| Formula | Space group | Case | Method | Remark | Result |
|---|---|---|---|---|---|
| Mg2NiCu | Fm-3m | (110) surface, 4.3 Å film | LDA | - | mean density of states in a window of roughly ±0.2 eV centred on E_F 0.502 states/eV per atom |
| SrInP | P3m1 | - | r²SCAN | - | calculated maximum bandgap in the neighbourhood of the Fermi energy 0.812 eV; calculated occupied-unoccupied gap 0.812 eV |
| monoclinic CaLa2NSn | P2/m, #10 | - | r²SCAN | - | mean density of states in a window of roughly ±0.4 eV centred on E_F 0.452 states/eV per atom |
| beta-tantalum heminitride | - | W atom occupying a Ta lattice site, 1 in 18 | r²SCAN+SOC | - | mean density of states in a window of roughly ±0.4 eV centred on E_F 0.376 states/eV per atom |
| rhenium ditelluride | - | neutral Te vacancy (site 3 of 4) in a sheet, 36-atom cell | PBEsol | - | electron affinity (EA) 3.81 eV |
| monoclinic ordered PdTe0.5SeS0.5 (100) surface | P21, #4 | 18.3 Å film | MS-PBEl | doubtful: it includes the strain energy of another functional's geometry | E_surf 0.29 J/m^2 |
| SrI2 | R-3m | sheet, 1 layer | mBEEF | - | harmonic mean of the directional hole effective masses 0.853 m_e |
| ordered Ga0.75Al0.25P0.25Sb0.75 | - | thin (11-20)-oriented layer, about 8 Å thick (on the ordered crystal's own axes) | HISS | - | calculated band gap 1.63 eV |
| monoclinic F6FeMnSn | C2, #5 | - | LDA | doubtful: it includes the strain energy of another functional's geometry | energy relative to the composition-weighted average of Mn2SnF6 and Fe2SnF6 in their P-31m forms 37.71 meV per atom |
| monoclinic CoNi3Pt2 (010) surface | Cm, #8 | 7.9 Å film | HISS | - | calculated band gap 0.00 eV |
| Cs2TeI6 | Fm-3m | Se substituting for I, 1 in 24 | r²SCAN | - | a-axis length 11.85 Å; average distance from the dopant atom to the nearest neighboring atom 2.478 Å; atomic volume change ΔΩ/Ω_0 -1.318 % |
| B1 strontium monosulfide | - | neutral H in an interstitial position, 32-atom cell, S-rich | PBEsol | - | E_f 1.76 eV |
| monoclinic C3Sc2W2 | C2/m, #12 | - | OFR2 | - | mean density of states in a window of roughly ±0.2 eV centred on E_F 0.327 states/eV per atom |
| tetragonal ordered Ba0.8Sr0.2Zn (110) surface | P4/mmm, #123 | 11.2 Å film | HSE06 | - | calculated band gap 0.00 eV |
| monoclinic BaCoO8Se2 | C2/m, #12 | - | PBEsol | doubtful: the cell isn't fully relaxed | formation enthalpy -1.23 eV/atom |
| orthorhombic Cu2HgSiTe4 | Pmn21, #31 | - | r²SCAN | - | calculated band gap 0.41 eV |
| tetragonal CuHf5Rh4 (110) surface | P4/mmm, #123 | 6.9 Å film | r²SCAN | - | E_surf 1.68 J/m^2 |
| hexagonal Fe3Sn | - | Zn atom occupying a Fe lattice site, 1 in 18 | PBEsol | - | substitution energy E_sub 0.46 eV |
| orthorhombic S3SeSnZr | Imm2, #44 | Pb atom occupying a Sn lattice site, 1 in 4 | r²SCAN | - | calculated occupied-unoccupied gap 0.000 eV |
| InAl3Ga2PAs5 | Cm | - | PET-OMat-S (machine-learned potential) | - | polycrystalline shear modulus in the Voigt-Reuss-Hill approximation 37.44 GPa; isotropic Young's modulus in the Voigt–Reuss–Hill (VRH) scheme 93.71 GPa; ω_max(Γ) of the simulation cell 397.5 cm^-1; energy relative to the composition-weighted average of InAl5PAs5 and InGa5PAs5 in their Cm forms 1.196 meV per atom; ν_H 0.251; empirical-model Hv 5.654 GPa |
| HfNb3WC5 | R3m | Zr substituting for Hf, 1 in 4 | r²SCAN+D3(BJ)-ATM+SOC | doubtful: the cells may differ in a second way, such as a distortion that only some of them made, so their differences needn't come from the stated change | mean density of states in a window of roughly ±0.4 eV centred on E_F 0.321 states/eV per atom |
| orthorhombic ordered TiTa0.5Nb0.5C2 | Pmm2, #25 | N atom occupying a C lattice site (site 4 of 4), 1 in 16 | PBEsol | - | mean density of states in a window of roughly ±0.4 eV centred on E_F 0.296 states/eV per atom |
| monoclinic BeSb2 | C2/c, #15 | Pb atom occupying a Sb lattice site (site 4 of 5), 6.25% Pb | r²SCAN | - | a-axis length 11.88 Å; b 11.91 Å; unit-cell parameter c 9.415 Å; average nearest-neighbor distance at the 2-coordinate dopant site 2.504 Å; atomic volume change ΔΩ/Ω_0 0.584 % |
| tetragonal AgIn4La5 (110) surface | P4/mmm, #123 | 7.8 Å film | BEEF-vdW | - | mean density of states in a window of roughly ±0.2 eV centred on E_F 1.446 states/eV per atom |
| orthorhombic Ca2MgPd2 | Immm, #71 | - | vdW-DF-cx | doubtful: it includes the strain energy of another functional's geometry | formation enthalpy -0.65 eV/atom |
| Ag2ZnSnS4 | I-42m | Nb substituting for Ag, 1 in 10 | LDA | doubtful: it includes the strain energy of another functional's geometry | substitution energy E_sub -0.40 eV |
| tetragonal AsLa2Te (110) surface | P4/mmm, #123 | 9.4 Å film | AM05 | - | calculated band gap 0.00 eV |
| FeSi-type ruthenium monosilicide | P213, #198 | Co atom occupying a Si lattice site, 1 in 16 | r²SCAN | - | a-axis length 4.702 Å; average nearest-neighbor distance at the 13-coordinate dopant site 2.692 Å; atomic volume change ΔΩ/Ω_0 -0.202 % |
| tetragonal CoGe2Ti (100) surface | P4/nmm, #129 | 3.7 Å film | PET-OMat-S (machine-learned potential) | - | E_surf 1.24 J/m^2 |
| tetragonal AgAl4InSe8 | P-42m, #111 | - | rVV10 | doubtful: it includes the strain energy of another functional's geometry | energy relative to the composition-weighted average of AgIn5Se8 and AgAl5Se8 in their P-42m forms 0.777 meV per atom |
| monoclinic Ag5Al10Cd | Cm, #8 | far pair | r²SCAN | - | shortest Cd···Cd pair distance d_min 4.970 Å |
| Cs2CuAuBr6 | I4/mmm | (100) surface, 15.1 Å film | HSE06 | - | calculated lowest direct band-gap energy E_dir 1.627 eV |